Formula, Case, Method, Remark, Result
bare β-Si3N4(0001), "reaction SiH(NMe2)3 → SiH(NMe2)2* + NMe2* (dissociative adsorption), 1.50 nm² cell", HSE06-D3(BJ)//r2SCAN+rVV10, not checked against measurements, initial-state adsorption energy ΔE_ads (negative if energetically favourable) -4.31 eV; reaction energy ΔE (separated reactants → product) -2.96 eV; ΔE from the isolated reactants to the product at the lowest-energy site found -5.23 eV
α-cristobalite SiO2(101) with 4.9 single silanols per nm², "reaction O-H* + GeH4 → O-GeH3* + H2 (first ligand exchange), 1.63 nm² cell", rev-vdW-DF2//r2SCAN+rVV10, not checked against measurements, "initial-state adsorption energy ΔE_ads (negative if energetically favourable) -0.20 eV; reaction energy after byproduct desorption, relative to the separated reactants -0.22 eV; energy of the adsorbed products relative to the separated reactants, prior to desorption -0.27 eV; E_des of the gas-phase product 0.05 eV"
"Si(100)-(2×1) saturated with coadsorbed NH2 and H (one of each per dimer, NH2 in a same-side arrangement along the row)", "etch step (*Si)2(*SiH)Si(NH2) + HF(g) → (*Si)(*SiH)SiF(NH2) + *SiH (HF breaking the Si-Si back bond), periodic slab with a lateral area of 1.18 nm²", rev-vdW-DF2//r2SCAN+rVV10, not checked against measurements, binding energy of the reactant to the surface (negative if bound) -0.78 eV; product energy relative to the separated reactants -0.64 eV; reaction energy at the most favourable site found (product relative to separated reactants) -0.81 eV
"Ge(100)-(2×1), with one H on each dimer atom", "etch step (*Ge)2(*GeH)GeBr + HCl(g) → (*Ge)2GeBrCl + *GeH2 (HCl breaking the Ge-Ge dimer bond), 1.28 nm² cell", HSE06-D3(BJ)//r2SCAN+rVV10, not checked against measurements, binding energy of the reactant to the surface (negative if bound) -0.28 eV; product energy relative to the separated reactants 0.08 eV; reaction energy at the most favourable site found (product relative to separated reactants) -0.39 eV
H-saturated diamond(111) with every topmost C atom capped by one H, "etch step (*C)3CH + H2O(g) → (*C)2CH(OH) + *CH (H2O breaking the C-C back bond), periodic slab with a lateral area of 0.88 nm²", RPBE//r2SCAN+rVV10, not checked against measurements, binding energy of the reactant to the surface (negative if bound) 0.03 eV; product energy relative to the separated reactants 6.00 eV; reaction energy at the most favourable site found (product relative to separated reactants) 5.91 eV
hydroxylated bixbyite In2O3(111) with 3.4 bridging OH/nm², "reaction O-H* + InMe2Cl → O-InMeCl* + CH4 (first ligand exchange), 1.78 nm² slab cell", HSE06-D3(BJ)//r2SCAN+rVV10, not checked against measurements, "binding energy before reaction (negative if bound) -2.25 eV; net reaction energy including product desorption, from separated reactants to separated products -2.25 eV; ΔE_rxn from the separated reactants to the adsorbed products, prior to desorption -2.37 eV; desorption energy of the gas-phase product 0.12 eV"
fluorinated α-phase Al2O3(0001) with 10.2 F per square nanometre, "ligand transfer F* + AlCl2(CH3) → Cl* + AlFCl(CH3), which hands Cl to a top Al atom (originally bonded to 2 O and 2 F), lateral cell area of 1.37 nm²", rev-vdW-DF2//r2SCAN+rVV10, not checked against measurements; the starting site has a lower form, "initial-state adsorption energy E_ads (negative values indicate binding) -1.44 eV; reaction energy ΔE = E(separated products) − E(separated reactants) -0.05 eV; ΔE_rxn (separated reactants → adsorbed products, before desorption) -1.12 eV; desorption energy of the volatile product 1.07 eV"
Si0.5Ge0.5(100)-(2×1):F (one F per dimer atom), "etch step (*Ge)(*Si)GeF2 + HF(g) → (*Ge)GeF3 + *SiH (HF breaking the Ge-Si back bond; once the site has reacted with 1 F2), Ge centre, initial d(Ge–F) = 1.72, 1.78 Å, d(Ge–Si) = 2.40 Å, d(Ge–Ge) = 2.43 Å, breaking the bond initially 2.40 Å long, 1.22 nm² cell", r2SCAN+rVV10, not checked against measurements; one random arrangement of the alloy, binding energy of the reactant to the surface (negative if bound) -0.57 eV; product energy relative to the separated reactants -0.26 eV
"4H-SiC(0001), with one H on each top Si atom", "etch step (*C)3Si• + HF(g) → (*C)3SiF + H(g) (the dangling bond taking F from HF), 0.98 nm² cell", r2SCAN+rVV10, not checked against measurements; on the hexagonally stacked one of this polytype's two terraces, binding energy of the reactant to the surface (negative if bound) -0.21 eV; reaction energy ΔEr (free reactants → free products) -0.68 eV; ΔE (separated reactants → adsorbed products) -0.57 eV
otherwise clean GaAs(110) surface, "reaction AsH3(g) + Cl* → AsH2* + HCl(g) (exchange with a surface group; the molecule's H atom bonds to the surface group's Cl atom, and the rest of the molecule stays on the surface) at a surface Ga atom, H* on an As next to the site, 1.35 nm² cell", RPBE//r2SCAN+rVV10, not checked against measurements, "binding energy before reaction (negative if bound) -0.16 eV; net reaction energy including product desorption, from separated reactants to separated products 0.88 eV; ΔE_rxn from the separated reactants to the adsorbed products, prior to desorption 0.87 eV; desorption energy of the gas-phase product 0.01 eV"
bare Cu2O(111) slab, "etch step CF4(g) → CF3 (near the surface, with no covalent bond to it) + F (on 1 Cu), with the surface's Cu-Cu and Cu-Cu formed (CF4 breaking its C-F bond), periodic slab with a lateral area of 1.24 nm²", r2SCAN+rVV10, "not checked against measurements; the surface is metastable, as it has a lower form", binding energy of the reactant to the surface (negative if bound) -0.29 eV; product energy relative to the separated reactants 1.21 eV
amorphous Ta2O5 with an areal OH density of 4.7 groups/nm², "reaction O-Zr(C5H5)(NMe2)2* + H2O → O-Zr(C5H5)(NMe2)(OH)* + HNMe2 (co-reactant's ligand exchange; following O-H* + ZrCp(NMe2)3 → O-Zr(C5H5)(NMe2)2* + HNMe2; the grafted Zr is bonded to one O of the surface; one surface proton has also moved), 1.27 nm² slab cell", rev-vdW-DF2//r2SCAN+rVV10, not checked against measurements; one patch of a glass that a learned potential made; the starting surface has a lower form, "binding energy before reaction (negative if bound) -0.86 eV; ΔE_rxn from the separated reactants to the separated products, at the most favourable site found -0.49 eV"